Calculated properties

Mn3GeTe4 in R-3m, no. 166 | r²SCAN+rVV10 | calculated band gap: 0.55 eV
LuYHg2 in Fm-3m, no. 225 | isotropic Eliashberg theory in PBEsol | superconducting temperature by isotropic Eliashberg theory: 0.6 K
In2P2S6 in R3, no. 146 | hybrid DFT (HSE06) | calculated band gap: 1.43 eV
FrGeCl3 in R3m, no. 160 | hybrid DFT (HSE06) | calculated least direct gap: 2.62 eV
La2Pt2I in P-6m2, no. 187 | r²SCANh | density: 8.67 g/cm³
CsAgZrTe3 in Cmcm | DFT (r2SCAN) | calculated band gap: 0.00 eV
Hf3GeO8 in I-42m, no. 121 | r²SCAN+rVV10 | density: 9.50 g/cm³ | energy above competing phases: 11 meV/atom | cohesive energy: 7.28 eV/atom
GaTeCl in Pnnm, no. 58 | derived from perturbation theory for the dielectric response (r²SCAN) | difference between the two largest principal indices: 0.210
Na3Cu4Se4 in P2/m, no. 10, wavelength: 633, thickness: 10 | DFT (PBEsol) | yellowness b*: -1 | chroma C*: 3 | share of sunlight that a flat surface absorbs: 69 % | transmittance of daylight through a film 10 nm thick: 66 % | width of the hyperbolic range of photon energy: 1.13 eV | contrast of the reflectance between polarisations at 633 nm: 1 points
Cs3BiF6 in Fm-3m | hybrid DFT (HSE06) | calculated least direct gap: 6.02 eV | density: 4.56 g/cm³ | energy above competing phases: 41 meV/atom
CsLiTe in Pmma, no. 51 | r²SCAN+rVV10 | density: 3.67 g/cm³ | cohesive energy: 2.70 eV/atom
Rb6OSe2 in P-3 | r²SCAN+rVV10 | magnetic moment: 0.00 μB/atom
Ti3Mo2Zn in P4/mmm | DFT (r2SCAN) | formation energy: -0.14 eV/atom
KHgBi in P4/nmm, no. 129 | r²SCAN with spin-orbit coupling | inversion energy by r2SCAN (negative if inverted): -0.52 eV
AgPoI in P4/nmm, no. 129 | r²SCAN+rVV10, for the best-conducting or the mean polarisation | energy of the lowest plasmon for the best-conducting or the mean polarisation: 3.12 eV
CdZnSi2As4 in I-4 | hybrid DFT (HSE06) | magnetic moment: 0.00 μB/atom